Simulation summary

hexagonal AgSn [P63/mmc, #194]; r2SCAN meta-GGA; mean atoms-in-molecules (AIM) basin volume for Ag 20.7 Å3; mean atoms-in-molecules (AIM) basin volume for Sn 25.5 Å3
orthorhombic As2La3Se [Immm, #71]; r2SCAN+rVV10; mean atoms-in-molecules (AIM) basin volume for La 23.1 Å3; mean atoms-in-molecules (AIM) basin volume for As 35.4 Å3; mean atoms-in-molecules (AIM) basin volume for Se 33.7 Å3
trigonal Ba3Lu2O9Tc [P-3m1, #164]; r2SCAN meta-GGA; mean atoms-in-molecules (AIM) basin volume for Ba 22.8 Å3; mean atoms-in-molecules (AIM) basin volume for Lu 11.3 Å3; mean atoms-in-molecules (AIM) basin volume for Tc 8.9 Å3; mean atoms-in-molecules (AIM) basin volume for O 13.6 Å3
Mg10FeO11 [P-1]; r2SCAN+U; mean atoms-in-molecules (AIM) basin volume for Mg 4.5 Å3; mean atoms-in-molecules (AIM) basin volume for Fe 9.1 Å3; mean atoms-in-molecules (AIM) basin volume for O 13.9 Å3